DFT results

At the r2SCAN with HSE06 band edges level, an Ag_Ti center in tetragonal perovskite BaTiO3 (remark: the perfect host is probably unstable at 0 K; less sure for a partly filled d or f shell; the host's gap is unsure) shows an E(-1/-2) - E_VBM of 1.32 eV, an E_CBM - E(-1/-2) of 1.99 eV, an E(-2/-3) - E_VBM of 1.97 eV and an E_CBM - E(-2/-3) of 1.33 eV.
According to DD-RSH-CAM + a hydrogenic model with r2SCAN's band mass, a Mg_i center in gamma-InSe (remark: a lower state may be missing; not converged with the cell's size; this method missed its lab check) has an E(+1/0) - E_VBM of 1.43 eV and an E_CBM - E(+1/0) of 0.02 eV.